First-principles data

Formula & Symmetry & Case & Functional & Result \\
\hline
SnWO$_5$ & Cc, #9 & [010] axis strained uniaxially by -1% & r2SCAN meta-GGA & computed E$_{gap}$ 1.86 eV \\
HfSiC$_2$ & R3m, #160 & - & DFT (PBE) & E$_f$ -0.02 eV/atom \\